{"compound": "monoclinic zirconium dioxide", "system": "complex of a Cl dopant on an O site and a Ga dopant on a Zr site (Cl_O–Ga_Zr), charge -1, spin 1/2, on the O site with 3 Zr at a mean 2.09 Å, about C1 symmetry, nucleus: Zr with 7 O at 2.05 to 2.30 Å, 3.29 Å from the atom with the most spin", "method": "r2SCAN on HSE06 geometries", "remark": "hardly checked against measurements for such a metal; this charge is never the stable one; the orbital term is left out, and may be large; the isotropic part lacks core polarization; in a test radical the isotropic part was over 25% off the all-electron value", "axial ⁹¹Zr hyperfine coupling b (A∥ = a + 2b) [MHz]": -1.10}